Calculated properties

Q: What does DFT (r2SCAN) give for the 48 Ga atoms in amorphous mixed oxide of indium, gallium and zinc in the atomic proportions 1:4:1 (non-defective cell, melt-quench realization 3) (remark: not checked against measurements; a learned potential made the glass)?
A: The rms deviation of per-atom initial-state Ga 1s shifts from their mean is 0.18 eV, the lowest Ga 1s core-electron binding energy (CEBE) shift from the site average in the initial-state picture is -0.54 eV and the largest positive deviation of the initial-state Ga 1s core-electron binding energy (CEBE) from its mean over the atoms is 0.40 eV.

Q: What does rev-vdW-DF2 give for the reaction SiI* → I* + Si* on Si/Ti-terminated Ti5Si3(0001) (remark: not checked against measurements; the program warned about an electronic state)?
A: The energy change of the surface reaction, each species adsorbed on its own is -1.39 eV.

Q: What does RPBE//rev-vdW-DF2 give for AlH(CH3)2 on Al-terminated RuAl(100) with 5.6 Cl atoms per nm² preadsorbed (supercell area of 1.07 nm²) (remark: the same calculation in rev-vdW-DF2 missed its lab check on clean surfaces; the search may have missed a lower arrangement of the layer)?
A: The adsorption energy (negative values indicate binding) is -1.01 eV and the coverage-induced change in adsorption energy from the clean surface (positive if weaker) is 0.27 eV.

Q: What does HSE06 (relaxed in HSE06) + transition-state theory with r²SCAN prefactors give for interstitial H in amorphous In-Ga-O with an In/Ga atomic ratio of 1/1 (N = 180 atoms, sample 6) (remark: a learned potential made the glass; the activation energy is too high, to judge by measurements)?
A: The log D (base 10, D in cm²/s) for the +1 charge state at 100 °C is -19.8 and the log D (base 10, D in cm²/s) for the +1 charge state at 200 °C is -15.9.

Task: estimate the hybrid DFT (HSE06) result for a pair made of W replacing Hf and a vacancy on the O sublattice (WHf–VO) in HfZrO4 (space group Pc) (ordered alloy, lowest-energy configuration for each charge state) (remark: an unsure charge correction; not checked against measurements).
Answer: shift per unit pressure of the (+4/+3) defect level measured from the valence band edge, E_T − E_V -17 meV/GPa and pressure derivative of the (+4/+3) level depth below the conduction-band minimum 27 meV/GPa

Q: What does rev-vdW-DF2 give for the reaction HCOOH* → HCO* + OH* on Ru(10-15) precovered with 1.8 PhEt per nm² (1.69 nm² cell, PhEt: ethylbenzene) (remark: this method missed its lab check on clean surfaces' barriers; any barrier to entering the layer is left out)?
A: The saddle-point energy with respect to the gaseous reactant is -0.95 eV.

Q: What does PBEsol on HSE06 geometries give for a pair made of substitutional Au and substitutional Ge (AuSi–GeSi) in diamond cubic Si (space group Fd-3m) (charge +1, spin 1, about Cs symmetry, nucleus: Si with 4 Si at 2.35 to 2.36 Å, 5.94 Å from the atom with the most spin, mean of 4 alike) (remark: the ground state is unsure)?
A: The net spin within the atom's Voronoi cell is 0.032 electrons.

Q: What does RPBE//rev-vdW-DF2 give for the reaction SiH2I2* → SiHI2* + H* on Si-terminated PtSi(011) (axes b < a < c) precovered with 15.8 Si per nm² (supercell area of 1.58 nm²) (remark: the surface itself rearranges; the layer rearranges into a lower form than its reference; an adsorbed state may be short-lived; the search may have missed a lower arrangement of the layer)?
A: The reverse activation energy relative to the separately adsorbed products is 1.66 eV.

Q: What does r²SCAN+rVV10 give for the etch step XeF2(g) → F (on 1 C) + XeF (on 1 C) (XeF2 breaking its Xe-F bond) on clean diamond(100)-(2×1) surface with symmetric dimers (cell area 1.01 nm²) (remark: r2SCAN+rVV10's magnetism here may be an artefact)?
A: The ΔZPE‡ (relative to the adsorbed state) is -0.03 eV, the ZPE correction to E_TS (referenced to the separated reactants) is -0.01 eV, the ΔE_ZPE of adsorption into the pre-reaction state is 0.02 eV and the ZPE(product) − ZPE(separated reactants) is 0.07 eV.

Q: What does HSE06 ΔSCF on r²SCAN geometries give for a pair made of Ba replacing Hf and the F interstitial (Ba_Hf–F_i) in monoclinic HfO2 (charge -1, on the O site with 3 Hf at 2.04 to 2.14 Å, atom: F with 3 Hf at 2.15 to 2.67 Å, 6 O at 2.26 to 2.75 Å and 1 Ba at 2.42 Å, part of the defect) (remark: such values missed their lab check, which had only other elements)?
A: The F 1s core-level binding energy shift relative to substitutional F on the O site in charge state +1 is -1.22 eV.

Task: estimate the r²SCAN+rVV10 result for Ti replacing Zn (TiZn) in MgZnSe2 (space group P-4m2) (alloy with ordered site occupancies).
Answer: closest titanium–selenium distance, charge state 0 2.58 Å and off-center displacement of Ti (charge state 0) 0.00 Å

Q: What does DFT (r2SCAN) give for InAs (F-43m) with Ga on 1.56% of the In sites (2.8×10²⁰ cm⁻³) (periodic array of neutral dopants, at the undoped r2SCAN+rVV10 lattice, no spin-orbit coupling) (remark: not checked against measurements)?
A: The electron–dopant scattering potential (rms matrix element × cell volume) for states 0.45 Å⁻¹ apart and 1.25 eV from the band edge is 62 eV Å³.

Q: What does RPBE on rescaled r²SCAN geometries give for I trapped at a vacancy of Ni in Ni2Al3 (space group P-3m1) (I next to 4 Ni and 5 Al, one Al atom moved from its own site to a site of Ni, including the vacancy's formation, I taken from HI with release of H2, removed Ni referred to the pure element) (remark: not checked against measurements)?
A: The energy of solution ΔE_sol (ZPE not included) is 5.11 eV and the E_sol incl. r2SCAN ZPE is 5.13 eV.

Q: What does r²SCAN+rVV10 give for the reaction O-H* + O-Zr(C5H5)(NMe2)2* → (O)2Zr(C5H5)(NMe2)* + HNMe2 (later ligand exchange; following O-H* + ZrCp(NMe2)3 → O-Zr(C5H5)(NMe2)2* + HNMe2; the grafted Zr is bonded to one O of the surface; one surface proton has also moved) on amorphous Ta2O5 with 4.7 OH per nm² (1.27 nm² cell) (remark: one patch of a glass that a learned potential made; the saddle covers only a later part of the step; the saddle may be that of another motion; the starting surface has a lower form)?
A: The net Bader charge of the reacting O atom at the saddle point is -1.25 e, the net Bader charge of the reacting H atom at the saddle point is 0.45 e, the net Bader charge of the reacting Zr atom at the saddle point is 2.37 e and the net Bader charge of the reacting N atom at the saddle point is -1.15 e.

Task: estimate the rev-vdW-DF2 result for the band of the bend of CH bonded to two C and Hf (mixed with the C-C stretch of CH bonded to two C and Hf; the highest in wavenumber of 7 such; 2 modes per cell) at the reacting site after the step O-H* + Hf(MeCp)2Me(OMe) → O-Hf(MeCp)Me(OMe)* + MeCpH on α-cristobalite SiO2(101) surface with 4.9 single silanol groups per nm² (1.6 nm² surface cell) (remark: not checked against measurements; the product may have lower forms).
Answer: IR intensity per cell from the dynamic dipole normal to the surface 0.4 km/mol

Q: What does r²SCAN+rVV10 give for a single Sb adatom at a B step (with a triangular microfacet) of Pt(111) (remark: this method missed its lab check on barriers; the slab's magnetism may be an artefact)?
A: The diffusion barrier for hops on the terrace above the step is 0.336 eV, the ledge diffusion barrier, hopping at the foot of the step is 0.601 eV, the energy barrier for an adatom at the upper step edge to hop down to the lower terrace is 0.644 eV, the E_ES (hopping), descent saddle relative to terrace saddle is 0.375 eV, the interlayer diffusion barrier by the exchange (push-out) mechanism, from the upper step edge is 0.612 eV and the ΔE_ES for the exchange mechanism, E_TS(descent) − E_TS(terrace) is 0.343 eV.

Q: What does rev-vdW-DF2 give for Mn_5 on bare wz-ZnO(10-10) (lowest-lying isomer found, unreacted with the support) (remark: the same calculation in r2SCAN+rVV10 missed its lab check; the flat form isn't level)?
A: The cluster binding energy per atom with respect to atoms in vacuum (> 0 if bound) is 2.52 eV.

Task: estimate the RPBE on r²SCAN geometries result for vacancy-mediated Ni diffusion in RuTi (space group Pm-3m) (Ru sublattice, paired with V_Ru, rich limits at the elemental references or the onset of spontaneous vacancy formation, other compounds not considered) (remark: the same calculation in r2SCAN missed its lab check; an upper bound; diffusion in real samples may be far faster).
Answer: activation energy of diffusion with equilibrium vacancies, Ru-rich 6.16 eV and activation energy of diffusion with equilibrium vacancies, Ti-rich 4.68 eV

Task: estimate the optB86b-vdW on r²SCAN geometries result for vacancy-mediated Pt diffusion in IrSi (space group Pnma) (substitutional on the Ir site, paired with an Ir vacancy, b < a < c setting, chemical potentials limited by the elemental phases or spontaneous vacancy formation, competing compounds neglected) (remark: the same calculation in r2SCAN missed its lab check; an upper bound; diffusion in real samples may be far faster).
Answer: activation energy of diffusion with equilibrium vacancies, Ir-rich 4.42 eV and activation energy of diffusion with equilibrium vacancies, Si-rich 3.12 eV

Task: estimate the DFT (r2SCAN) result for V on Mo's site in MoN (space group Pnma).
Answer: QTAIM atomic charge q(V) 1.54 e, V magnetic moment 0 μB, relaxation volume ΔV_rel -2.7 Å^3, closest V-N contact 2.07 Å and closest V-Mo contact 2.57 Å

Task: estimate the r²SCAN+rVV10 result for the initially bare bixbyite Y2O3(111) surface at an adsorbed HBr coverage of 9.3 nm⁻² (1.94 nm² supercell) (remark: a rebuilt layer, which a real surface needn't reach; from a provisional projection).
Answer: bond-averaged ICOHP before surface treatment for the retained back bonds to oxygen of a raised surface yttrium atom binding 3 added Br -4.32 eV and mean post-modification ICOHP of the unbroken back bonds to oxygen for a lifted surface yttrium atom bonded to 3 of the added bromine atoms -3.52 eV

Q: What does RPBE on r²SCAN geometries give for vacancy-mediated Ti diffusion in PtAl2 (space group Fm-3m) (substitutional on the Al site, paired with V_Al) (remark: not checked against measurements)?
A: The solute–vacancy binding energy (positive = attractive) is 0.10 eV.

Task: estimate the RPBE//r²SCAN+rVV10 result for a neutral S atom on Ge's site in 2×1-reconstructed clean Ge(001) surface at −3.0% biaxial in-plane strain (1.20 nm² supercell) (remark: r2SCAN+rVV10 missed its lab check).
Answer: segregation energy from the ninth to the top atomic layer, negative if favourable -2.66 eV, segregation energy from the ninth to the second atomic layer, negative if favourable -1.57 eV, ΔE_seg (L9 → L3, sub-dimer-row site), <0 favourable -1.30 eV, E(layer 4, between dimer rows) − E(layer 9) -0.61 eV and energy of the atom in the sixth layer relative to the ninth layer -0.14 eV

Task: estimate the r²SCAN on HSE06 geometries result for a pair made of Si replacing Al and Zn replacing Al (SiAl–ZnAl) in α-Al2O3 (space group R-3c) (charge +1, spin 1/2, about C1 symmetry, nucleus: Zn with 6 O at 1.92 to 2.24 Å, part of the defect, 2.07 Å from the atom with the most spin).
Answer: zinc-67 nuclear quadrupole coupling constant (NQCC) -29.7 MHz and net spin within the atom's Voronoi cell 0.146 electrons

Q: What does hybrid DFT (HSE06) give for N≡Si3 in place of •C≡Si3 near the {0001} 4H-SiC–SiO2 interface (distance from interface 2 0.9 Å, within 4H-SiC, (000-1) C-face in contact with SiO2) (remark: one site in one model)?
A: The d(N–Si), shortest bond of the N atom, q = 0 is 1.768 Å.

Task: estimate the DFT (r2SCAN) result for a Ga atom (bonded to 4 O; 3.94 Å from the defect) at an O vacancy (charge +2; the missing O was bonded to 2 Ga and 1 Zn; nearest metals Ga at 2.0 Å, Zn at 2.1 Å, Zn at 2.7 Å, Ga at 3.2 Å and Ga at 3.2 Å) in amorphous mixed oxide of indium, gallium and zinc in the atomic proportions 2:3:1 (remark: not checked against measurements; a learned potential made the glass; includes a lasting rearrangement of the glass; without the cell's charged background, about 0.2 eV higher per unit of positive charge; with the core hole its sign may differ).
Answer: initial-state ΔBE(Ga 1s) vs. the Ga mean in the defect-free film -0.30 eV and Ga 1s BE shift (initial state only, same atom, defective minus pristine) 0.28 eV

Task: estimate the DFT (r2SCAN) result for a pair made of Mg replacing In and antisite P on the In sublattice (MgIn–PIn) in zinc-blende InP (charge +1, Cs symmetry, local vibrational mode: the 8th highest of 12 found about its light atoms, in a phonon gap) (remark: further local modes may be missing).
Answer: fraction of the mode's kinetic energy localized on the defect's Mg atom 0.26, fractional contribution to the mode kinetic energy from a P neighbour 2.55 Å away from the Mg of the defect 0.10, fractional contribution to the mode kinetic energy from one P neighbor 2.23 Å from the defect's P 0.09, fraction of the mode's kinetic energy localized on the defect's P atom 0.08, mode kinetic energy fraction on the largest contributor of the 3 P neighbors 2.27 Å from the defect's P 0.08 and fraction of the mode's kinetic energy on one P atom 2.27 Å from the defect P (2nd largest among 3 such atoms) 0.04

Q: What does harmonic transition-state theory on r²SCAN+rVV10//rev-vdW-DF2 give for the dissociation of SiH3CH3* into SiH2CH3* and H* on the Si-terminated C54 TiSi2(111) surface precovered with 5.9 I atoms/nm² (supercell area of 1.36 nm²) (remark: the same calculation in rev-vdW-DF2 missed its lab check on clean surfaces' barriers; the layer has a lower arrangement that the search missed; the layer rearranges into a higher form than its reference, and a lower one may exist)?
A: The 200 °C forward rate constant, log10(k/s⁻¹) is 3.8, the 300 °C forward rate constant, log10(k/s⁻¹) is 5.0, the 400 °C forward rate constant, log10(k/s⁻¹) is 5.9 and the log10 of the reactive uptake coefficient at 300 °C, excluding site blocking by the layer is -7.7.

Q: What does DFT (r2SCAN) give for a pair made of the H interstitial and the H interstitial (H_i–H_i) in beta-Si3N4 (spin magnetic moments of 1 and 0 μB in charge states -1 and -2, respectively, metastable in charge state -1) (remark: one charge is never the lowest (negative U); the pair isn't bound at some charges; such values missed their lab check)?
A: The Franck–Condon relaxation energy in charge state -1 after a vertical transition from charge state -2 is 0.81 eV, the Huang-Rhys parameter for charge state -1, from the relaxed geometry of charge state -2 is 12, the effective mode energy in charge state -1, one-dimensional -1/-2 configuration coordinate is 61 meV, the Franck–Condon relaxation energy in charge state -2 after a vertical transition from charge state -1 is 1.39 eV, the Huang-Rhys parameter for charge state -2, from the relaxed geometry of charge state -1 is 16 and the effective mode energy in charge state -2, one-dimensional -1/-2 configuration coordinate is 83 meV.

Q: What does r²SCAN + one-dimensional multiphonon theory with HSE06 coupling give for interstitial Ta in wurtzite GaN (space group P63mc) (net spin 1 μB at charge +2 and 0 μB at charge +1, in a metastable form at charge +1) (remark: the same atoms are lower as another defect; one charge would lose its carrier to a band; one vibration describes it poorly; other routes probably dominate; such values missed their lab check badly, and real capture can be far faster)?
A: The electron-capture cross section of the +2 charge state at 300 K, direct multiphonon process is 7.7e-18 cm².

Task: estimate the DFT (r2SCAN) result for an O atom (bonded to 3 Ga; 2.51 Å from the defect) at an O vacancy (charge 0; the missing O was bonded to 3 Ga; nearest metals Ga at 1.4 Å, Ga at 1.7 Å, Ga at 2.8 Å, Ga at 3.1 Å and Ga at 3.3 Å) in In-Ga-O in the amorphous phase (In:Ga at. ratio 1:5) (remark: not checked against measurements; a learned potential made the glass; includes a lasting rearrangement of the glass; with the core hole its sign may differ).
Answer: initial-state ΔBE(O 1s) vs. the O mean in the defect-free film 0.28 eV and O 1s BE shift (initial state only, same atom, defective minus pristine) -0.11 eV

Task: estimate the optB88-vdW on rev-vdW-DF2 geometries result for an ordered monolayer of the phosphonic acid C6H2F5O3P (R-PO(OH)2 → RPO3H* + H*, R = pentafluorophenyl, H* on a surface anion) on bare monoclinic ZrO2(-111) (remark: not checked against measurements; a small difference, which magnifies errors; at one density or more, protons moved, so the layer isn't quite the equation's product).
Answer: energy change per molecule added on taking the packing density from 2.25 to 3.38 per nm² (negative if energy is released) -3.3 eV